DFT results

Crystal; Space group; Case; Functional; Remark; Result
NbGaF6; P312, no. 149; neutral missing fluorine atom (V_F), 24-atom supercell, referenced to the pure elements; DFT (LDA); doubtful: it includes the strain energy of another functional's geometry; formation enthalpy 5.4 eV
InBiS; C2/m; sheet, 1 layer; HSE06+D3; -; energy of cleavage 0.2 J m⁻²